Simulation summary

Task: estimate the r2SCAN+rVV10 result for Pca2₁ Hf0.5Zr0.5O2 with 12.5% Al on cation sites, compensated by vacancies on 3.12% of O sites ((001) film, 0% epitaxial strain, one Hf14Zr14Al4O62 SQS supercell) (remark: a more distorted form of the stress-free polar phase is lower).
Answer: theoretical density 7.701 g cm⁻³ and effective polar phonon wavenumber 226 1/cm

Q: What does rev-vdW-DF2 give for solid Cu3(C5H7N2)3 (C5H7N2 has SMILES Cc1cc(C)[n-]n1) (crystalline molecular solid, P-1 symmetry, primitive-cell Z = 2)?
A: The density ρ is 1.837 g cm⁻³.

Q: What does r2SCAN+rVV10 give for tetragonal (P42/nmc) HfO2 with Si on 6.25% of the cation sites (clamped to the polar phase's (001) plane at -2% biaxial strain, in its own lowest orientation, one quasi-random Hf30Si2O64 cell) (remark: the tetragonal cell is distorted, and is tetragonal only on average)?
A: The theoretical density is 10.145 g cm⁻³ and the effective polar phonon wavenumber is 270 1/cm.

Q: What does r2SCAN+rVV10 give for indium-doped wurtzite Al0.75Sc0.25N (4.17% of cation sites) (fully relaxed Al34Sc12In2N48 supercell, one special quasi-random structure)?
A: The theoretical density is 3.575 g cm⁻³, the effective polar phonon frequency perpendicular to the c axis is 616 1/cm and the effective frequency of polar phonons polarised along c is 514 1/cm.

Task: estimate the rev-vdW-DF2 result for solid Mo(C8H10)(CO)3 (C8H10 has SMILES Cc1cccc(C)c1) (molecular crystal, space group P21/m, 2 formula units per primitive cell, hypothetical packing copied from the Cr analogue).
Answer: density ρ 1.758 g cm⁻³, length of the crystallographic unique axis 12.817 Å and lowest optical phonon frequency at Γ 27 1/cm

Task: estimate the rev-vdW-DF2 result for solid Ga2(OSiMe3)2Cl4 (molecular crystal, space group P21/c, 2 formula units per primitive cell, hypothetical packing copied from the Al analogue).
Answer: density ρ 1.686 g cm⁻³, length of the crystallographic unique axis 9.307 Å and lowest optical phonon frequency at Γ 23 1/cm

Q: What does r2SCAN+rVV10 give for tetragonal (P42/nmc) ZrO2 with Y on 9.38% of the cation sites and V on 9.38% of the cation sites (stress-free, one quasi-random Zr26Y3V3O64 cell)?
A: The theoretical density is 5.835 g cm⁻³ and the effective polar phonon wavenumber is 245 1/cm.

Q: What does r2SCAN+rVV10 give for (Ca, Ti)-codoped w-AlN with Ca on 16.7% and Ti on 16.7% of cation sites ((0001) film, -3% epitaxial strain, one Al32Ca8Ti8N48 SQS supercell)?
A: The theoretical density is 3.439 g cm⁻³, the effective polar phonon frequency perpendicular to the c axis is 605 1/cm and the effective frequency of polar phonons polarised along c is 531 1/cm.

Q: What does r2SCAN+rVV10 give for monoclinic (P21/c) Hf0.5Zr0.5O2 with Gd on 6.25% of the cation sites and compensating vacancies on 1.56% of the O sites (clamped to the polar phase's (001) plane at 0% biaxial strain, in its own lowest orientation, one quasi-random Hf15Zr15Gd2O63 cell)?
A: The theoretical density is 7.974 g cm⁻³ and the effective polar phonon wavenumber is 345 1/cm.

Task: estimate the r2SCAN+rVV10 result for monoclinic HfO2 (P21/c) alloyed with Sc and Ta at 6.25% and 6.25% of the metal sites, respectively (fully relaxed Hf28Sc2Ta2O64 supercell, one special quasi-random structure).
Answer: theoretical density 9.871 g cm⁻³ and effective polar phonon wavenumber 346 1/cm

Task: estimate the r2SCAN+rVV10 result for Pca2₁ ZrO2 with 6.25% Er on cation sites, compensated by vacancies on 1.56% of O sites ((111) film, -2% epitaxial strain, one Zr30Er2O63 SQS supercell).
Answer: theoretical density 6.318 g cm⁻³ and effective polar phonon wavenumber 308 1/cm

Q: What does r2SCAN+rVV10 give for Hf0.5Zr0.5O2 in the tetragonal P42/nmc phase with 3.12% cerium substitution on the cation sublattice (fully relaxed Zr16Hf15CeO64 supercell, one special quasi-random structure)?
A: The theoretical density is 8.214 g cm⁻³ and the effective polar phonon wavenumber is 180 1/cm.